Calculations on the cobalt–strontium neutral-atom pair in isolation (lowest electronic state found, head-on collision, vs. center-of-mass energy) with scalar-relativistic LDA (remark: not checked against measurements) yield a minimum approach distance at an energy of 1 eV of 1.617 Å, a minimum approach distance at an energy of 3 eV of 1.540 Å, a minimum approach distance at an energy of 10 eV of 1.401 Å, a minimum approach distance at an energy of 30 eV of 1.224 Å, a minimum approach distance at an energy of 100 eV of 0.997 Å and a minimum approach distance at an energy of 300 eV of 0.796 Å.
With HSE06 hybrid DFT, we obtain for Fe on Si's site in alpha-quartz SiO2 (space group P3221) (charge +1, spin 3/2, about C2 symmetry, nucleus: O with 1 Si at 1.66 Å and 1 Fe at 1.69 Å, 1.69 Å from the atom with the most spin, mean of 2 alike) a p-orbital spin population in the atom's PAW sphere of 0.100 electrons.
Calculations on an isolated 0.78 nm thick (001) slab of molybdenum silicide MoSi₂ (space group I4/mmm) (6 atomic layers, Si termination top and bottom, bulk-truncated d_12(Si–Mo) = 1.29 Å, ordered F adatoms (9.7 nm⁻²) on the top face only) with RPBE on rescaled r²SCAN geometries (remark: not checked against measurements) yield an E_ads per F atom (vs. ½ F₂, negative = exothermic, ZPE excluded) of -4.10 eV.
Calculations on gaseous ZnMe(NMe2) (name: (dimethylamido)(methyl)zinc) with r²SCAN-D4//ωB97X-D3(BJ) (remark: not checked against measurements) yield a VIE of 7.33 eV.
With rev-vdW-DF2, we obtain for Zn in place of one Ta atom 2.2 Å below the Ta(110) surface (remark: this method missed its lab check on pure metals) a substitutional formation energy E_form (Zn supplied by solid zinc, Ta removed to solid tantalum) of 0.68 eV and an energy of segregation from the corresponding site 4.6 Å deep to this site (negative if favorable) of 0.31 eV.
With r2SCAN meta-GGA, we obtain for Re in bcc Mo at the Σ = 3 symmetric tilt boundary, GB plane (112), rotation axis [1-10] (solute coverage of one atom per 0.73 nm²) (remark: only its sign was checked against measurements) a Δ(2γ_int) per solute atom in the Rice-Wang model, solute at its most stable site on either fracture surface (negative = embrittling) of 0.08 eV and a ΔW_sep (solute at its lowest-energy fracture-surface site) of 0.02 J m⁻².
With PBEsol ΔSCF on r²SCAN+rVV10 geometries, we obtain for a Hf atom (bonded to 4 O, and to 3 O of the surface) of intact adsorbed Hf(OMe)4 on a-HfO₂ functionalized with OH at 6.7 groups/nm² (areal coverage of 0.84 per square nanometer) (remark: its lab check passed, but had no case like this; one small patch, and a learned potential made the glass; less sure for a transition metal in a compound) a Hf 4f7/2 binding energy shift relative to the substrate peak of 0.68 eV.
With r²SCAN+rVV10//rev-vdW-DF2, we obtain for the reaction Ru(C6H6)(chd)* + O* → Ru(cyclo[CCHCHCHCHCH])(chd)* + OH* on Ru(10-15) (chd: 1,3-cyclohexadiene) (remark: the same calculation in rev-vdW-DF2 missed its lab check) an activation barrier with respect to the separately adsorbed reactants of 1.36 eV.
With r²SCAN with HSE06 band edges, we obtain for a Ti_Zr center in hafnium zirconium oxide HfZrO₄ (space group P-1) (ordered phase of the alloy) (remark: less sure for a partly filled d or f shell; the host's gap may be too narrow; this method missed its lab check) a trap level E_t − E_v (0/-1) of 3.99 eV, a trap depth E_c − E_t (0/-1) of 1.39 eV, a trap level E_t − E_v (-1/-2) of 5.00 eV and a trap depth E_c − E_t (-1/-2) of 0.37 eV.
Calculations on the niobium nickel phosphide NbNiP₂ (space group Pnma) (relaxed using the r2SCAN functional, b the shortest axis and c the longest) with r²SCAN + Boltzmann transport with a constant mean free path (remark: this method missed its lab check; the bands' parts of the mean Hall coefficient nearly cancel, so unequal scattering could change even its sign) yield a 295 K ordinary Hall coeff. (low field, B along a, − for electrons, + for holes) of 8.13 ×10⁻¹⁰ m³/C, an ordinary Hall coefficient R_0 at 295 K in a weak field parallel to b (negative for electron-like carriers) of 2.05 ×10⁻¹⁰ m³/C, an ordinary weak-field Hall coefficient at 295 K with the field along the c axis (negative for electron-like carriers) of 0.600 ×10⁻¹⁰ m³/C and an ordinary R_H at 295 K (low-field limit, directional average, negative if electron-like) of 3.59 ×10⁻¹⁰ m³/C.
With r²SCAN + Boltzmann transport, we obtain for intermetallic Zr₂Al (space group I4/mcm) (remark: this method missed its lab check; the mean free path is too short for Boltzmann transport to be reliable) an electron mean free path λ along a at 295 K, from the ρλ product and the phonon-limited resistivity of 2.93 nm, an electron mean free path λ along c at 295 K, from the ρλ product and the phonon-limited resistivity of 3.04 nm, an a-axis electron mean free path at 295 K (current-weighted average) of 3.17 nm and a c-axis electron mean free path at 295 K (current-weighted average) of 3.48 nm.
Calculations on AlN(10-10), with one OH on each top Al and one H on each top N, after replacing 2.2 OH per nm² by F (0.93 nm² cell) with r²SCAN+rVV10 (remark: the starting surface has a lower form) yield a mean net atomic charge (Bader) of added F with 1 Al neighbors of -0.89 e and a r(F-Al), average bond length for added F atoms bonded to 1 Al of 1.674 Å.
Calculations on one nitrogen atom on defect-free free-standing hexagonal bilayer SiO₂ with HSE06-D3(BJ) on r²SCAN+rVV10 geometries (remark: barely checked against measurements; a lower state that displaces an atom of the sheet isn't counted) yield an E_b (most stable site, vs. free atom, positive when bound) of 0.11 eV and an energy relative to ½ N2 (at its deepest site) of 4.76 eV.
With r²SCAN + defect scattering theory, we obtain for a Nᵢ center in intermetallic Al₃Lu (space group Pm-3m) (remark: not checked against measurements) a dρ_0/dc (c → 0) of 16.2 μΩ cm per at.%.
Calculations on the selenium–tungsten neutral-atom pair in isolation (ΔE = E_pair − ΣE_atom, lowest electronic state identified) with scalar-relativistic r²SCAN (remark: not checked against measurements) yield an E_int at R = 0.35 Å of 8622.8 eV, an E_int at R = 0.4 Å of 5872.9 eV, an E_int at R = 0.45 Å of 4136.6 eV, an E_int at R = 0.5 Å of 2971.3 eV, an E_int at R = 0.6 Å of 1554.5 eV and an E_int at R = 0.7 Å of 859.7 eV.
With GGA-PBEsol, we obtain for the band of the antisymmetric Ga-N stretch of NH bonded to three Ga (mixed with the skeletal bend at NH bonded to three Ga; one mode per cell) at the reacting site before the step H* + H* → H2(g) (at two bonded surface atoms (Ga-H and N-H)) on otherwise clean GaN(10-10) (1.3 nm² surface cell) (remark: not checked against measurements; less sure, as it couples to atoms that were held; rough, from few k-points) an absolute IR intensity A per cell (E ∥ surface, both directions summed) of 610 km/mol.
Calculations on a Ga atom (bonded to 4 O; 3.99 Å from the defect) at interstitial H (charge -1; as H on metal; nearest metals In at 1.7 Å, Ga at 1.9 Å, Ga at 2.9 Å, In at 3.4 Å and In at 3.5 Å) in amorphous InGaZnO4 with LAK on r²SCAN geometries (remark: such values missed their lab check; a learned potential made the glass; usually not the lowest form at this charge) yield a ⁷¹Ga C_Q of 9.3 MHz.
Calculations on an In atom (with a share of the trapped electrons; neighbours O at 2.15, 2.18, 2.19 and 2.28 Å; nearest metal In at 2.81 Å; 3.21 Å from the defect) at interstitial H (charge -1; as a hydroxyl; nearest metals Ga at 2.3 Å, In at 2.4 Å, In at 2.6 Å, Zn at 2.7 Å and In at 2.7 Å) in amorphous In-Ga-Zn-O (In:Ga:Zn = 4:1:1) with r2SCAN meta-GGA (remark: not checked against measurements; a learned potential made the glass; metals trap two of the electrons, and in HSE06 such forms are almost never as stable as charge +1; without the cell's charged background, about 0.2 eV higher per unit of positive charge; with the core hole its sign may differ) yield an initial-state contribution to the In 1s binding energy shift from the average over In atoms in the defect-free film of 0.39 eV and an initial-state In 1s core-level shift (CLS) from the same atom's binding energy in the pristine structure of 0.50 eV.
With r²SCAN+rVV10, we obtain for wurtzite-type ZnO with strontium substituted on 25% of the cation sites (unstressed, disorder represented by a single Zn₃₆Sr₁₂O₄₈ quasirandom cell) (remark: not checked against measurements) a piezoelectric coupling coefficient k_t^2 of 11.7 %.
With transition-state theory on r²SCAN+rVV10, we obtain for the reaction Si-H + H2O → Si-OH + H2 of one molecule with one Si-H bond in a-SiCN:H (21 at.% H, Si₄₆N₃₂C₂₆H₂₈) (for a representative 1.49 Å bond between the Si under attack (bound to 1 H, 1 N, 2 C) and the leaving-group H (bound to 1 Si)) (remark: not checked against measurements; the glass is a bond-switching model; other bonds change too; this glass's gap and easiest reactions may be those of defects; may be several orders of magnitude too high; no tunnelling or back reaction) a decadic logarithm of the rate coefficient in s⁻¹ for a molecule in the site neighbouring the bond at 25 °C of -14.3 and a common logarithm of the rate per bond in s⁻¹ at sorption equilibrium with 1 bar of gas at 25 °C of -17.1.
With scalar-relativistic CCSD(T), we obtain for an isolated pair of neutral Co and Tc atoms (lowest electronic state found, relative to the separate atoms) (remark: not checked against measurements) an E_int at R = 1.6 Å of 3.081 eV.
Calculations on the cadmium–hafnium neutral-atom pair in isolation (ΔE = E_pair − ΣE_atom, lowest electronic state identified) with scalar-relativistic CCSD(T) (remark: not checked against measurements; lacks spin-orbit coupling, which matters here) yield an E_int at R = 1.8 Å of 10.71 eV, an E_int at R = 2 Å of 4.765 eV, an E_int at R = 2.2 Å of 2.184 eV, an E_int at R = 2.4 Å of 0.748 eV, an E_int at R = 2.6 Å of 0.118 eV and an E_int at R = 2.8 Å of -0.124 eV.
Calculations on SiF4 adsorbed on Si-terminated MnP-type RhSi(011) (axes b < a < c) with optB88-vdW//rev-vdW-DF2 (remark: the same calculation in rev-vdW-DF2 missed its lab check) yield an energy of adsorption (negative = exothermic) of -0.32 eV and a ΔE_f (vs. HF(g), SiH₄(g), H₂(g)) of -5.68 eV.
Calculations on a Hf atom (in C6H18HfN3; bonded to 3 N, and to 3 O of the surface) of the adsorbed product of the step O-H* + Hf(NMe2)4 → O-Hf(NMe2)3* + HNMe2 on hydroxylated MgO(111) surface with 13.1 bridging OH groups per nm² (areal coverage of 1.09 per square nanometer) with HSE06 ΔSCF on r²SCAN+rVV10 geometries (remark: its lab check passed, but had no case like this; its calibration, in a metal, may not carry over; the product may have lower forms; less sure for a transition metal in a compound) yield an E_B(Hf 4f7/2) (adsorbate-free surface E_vac = 0, calibrated to one experimental line) of 18.11 eV.
With HSE06 hybrid DFT, we obtain for a Cᵢ center in monoclinic ZrO₂ (space group P2₁/c) (charge +1, spin 1/2, about C1 symmetry, nucleus: Zr with 7 O at 2.04 to 2.26 Å, 3.02 Å from the atom with the most spin) (remark: this charge is never the stable one; the isotropic part is numerically unsure by about 3 MHz; the isotropic part lacks core polarization) a ⁹¹Zr isotropic hyperfine coupling constant of -19.9 MHz.
Calculations on zinc blende AlN with Zn on 25% of the cation sites and V on 12.5% of the cation sites (stress-free, one quasi-random Al30Zn12V6N48 cell) with GGA-PBEsol (remark: the same calculation in HSE06 missed its lab check) yield a theoretical E_gap (counting any defect levels) of 0.42 eV.
Calculations on H atom transfer from adsorbed CHOH to the Al-terminated Al₃Ti(110) surface, leaving HCO* with harmonic transition-state theory on r²SCAN+rVV10//rev-vdW-DF2 (remark: the same calculation in rev-vdW-DF2 missed its lab check on barriers) yield a 200 °C forward rate constant, log10(k/s⁻¹) of 7.4, a 300 °C forward rate constant, log10(k/s⁻¹) of 8.3, a 400 °C forward rate constant, log10(k/s⁻¹) of 8.9 and a log10(k_rev/s⁻¹) at 300 °C, per site at unit coverages of 2.2.
With HSE06+rVV10 on r²SCAN+rVV10 geometries, we obtain for one Pd atom on free-standing graphene with a single C vacancy, at 4% biaxial tension (remark: the same calculation in r2SCAN+rVV10 missed its lab check) an E_b at the lowest-energy site, relative to the free atom (positive = bound) of 6.04 eV and a most favorable site energy, adatom on the perfect sheet as reference of -4.60 eV.
Calculations on a Niᵢ center in nickel silicide NiSi (space group Pnma) with r²SCAN + dilute-defect thermodynamics (remark: not checked against measurements) yield an effective defect formation energy in the stoichiometric compound at low temperature of 1.39 eV.
Calculations on the elementary step cyclo[C(CH₂CH₃)(O)CHCHCHCH]* + O* -> cyclo[C(CH₂CH₃)(O)CHCCHCH]* + OH* on the Ir(211) surface with harmonic transition-state theory on r²SCAN+rVV10//rev-vdW-DF2 (remark: the same calculation in rev-vdW-DF2 missed its lab check on barriers) yield a log10 of the forward rate constant in site⁻¹ s⁻¹ at 200 °C and unit coverages of -9.4, a log10 of the forward rate constant in site⁻¹ s⁻¹ at 300 °C and unit coverages of -5.5, a log10 of the forward rate constant in site⁻¹ s⁻¹ at 400 °C and unit coverages of -2.8 and a log10(k_rev/s⁻¹) at 300 °C, per site at unit coverages of 0.4.
Calculations on the gas-phase dissociation ReO2(NMe2)⁻ → ReO(NMe2) + O⁻ with ωB97M-V//ωB97X-D3(BJ) (remark: not checked against measurements) yield a fragmentation energy at 0 K of 7.05 eV.
With rev-vdW-DF2, we obtain for the band of the antisymmetric C-H stretch of CH3 bonded to Si (6 modes per cell) at the reacting site after the step O-H* + SiMe3(NMe2) → O-SiMe3* + HNMe2 on (0001) facet of hexagonal wurtzite ZnO hydroxylated to 5.6 bridging OH sites per nm² (1.1 nm² surface cell) (remark: not checked against measurements; the slab has an unscreened polarization field; the product may have lower forms) an infrared intensity per cell for polarization perpendicular to the surface of 35 km/mol.